Computed values

When the (100) facet of Nb3 Ti3 Zr1 [P2_1/m, #11] (d_slab = 13.3 Å) is calculated with GGA-PBEsol, the mean density of states in a window of roughly ±0.2 eV centred on EF is 1.347 states/eV per atom. We ran optB88-vdW on Bi2 Fr9 Sb1 [Immm, #71] (remark: doubtful: it includes the strain energy of another functional's geometry) and found that its enthalpy of formation is -0.37 eV/atom. When the (10-10) surface of FeAl6Si2 [P-62m] (17.3 Å film) is calculated with r²SCAN, the work function is 3.94 eV. We ran PBEsol+DMFT on the (11-20) facet of Co2 Cu1 Ni1 [R3m, #160] (d_slab = 3.7 Å) and found that its calculated band gap is 0.00 eV.